Simulation summary

Calculations on ordered Mg$_{0.25}$Cd$_{0.75}$Te (P1, triclinic) (Cm order with 42% unlike pairs) with PET-OMat-S (machine-learned potential) yield a V/N of 35.9 A^3/atom. With PET-MAD-S 1.6 (machine-learned potential), we obtain for Ag$_{3}$AsSe$_{3}$ (R3c, rhombohedral) (-3% biaxial strain in the (0001) plane) a total energy per atom referenced to zero strain of 3.472 meV atom⁻¹ and an avg. in-plane stress (+ = tension) of -0.655 GPa. Calculations on ordered Ti$_{0.5}$Zr$_{0.5}$S$_{2}$ (P$\bar{6}$m2, hexagonal) (on the lattice of TiMoS4) with PBE+rVV10L (remark: doubtful) yield a density of states within about 0.2 eV of the Fermi energy of 0.190 states/eV per atom. Calculations on strontium metaantimonate (SrSb$_{2}$O$_{6}$) (P$\bar{3}$1m, trigonal) (on the lattice of SrBi2O6) with GGA-PBEsol yield a mean nearest-neighbor separation of 2.117 angstrom and a ⟨d$_{NN}$⟩ (Sb site, 6-fold coordination) of 2.050 angstrom. Calculations on 1T-TaSe2 (P-3m1) (at 2 GPa) with GGA-PBEsol yield a density of states within about 0.2 eV of the Fermi energy of 0.463 states/eV per atom and a mean Fermi velocity ⟨v$_{F}$⟩ of 6.082 10⁵ m/s. Calculations on PtPd$_{2}$NiSi$_{4}$ (Pm, monoclinic) (-0.8% biaxial strain in the (001) plane) with GGA-PBE yield a largest Si–ligand distance in the first coordination shell of 2.862 angstrom and a (001) out-of-plane strain of 0.806 %. With GGA-PBE, we obtain for alpha-titanium (+1% uniaxial strain along [1-100]) a density of states within about 0.2 eV of the Fermi energy of 1.094 states/eV per atom, a total energy per atom referenced to zero strain of 0.661 meV atom⁻¹ and an axial stress under uniaxial loading (tensile positive) of 1.155 GPa. Calculations on Hf$_{2}$Zr$_{4}$C$_{3}$N$_{3}$ (C2/m, monoclinic) (+1.2% biaxial strain in the (100) plane) with GGA-PBE yield a density of states within about 0.4 eV of the Fermi energy of 0.254 states/eV per atom, a total energy per atom referenced to zero strain of 5.695 meV atom⁻¹ and an avg. in-plane stress (+ = tension) of 6.101 GPa.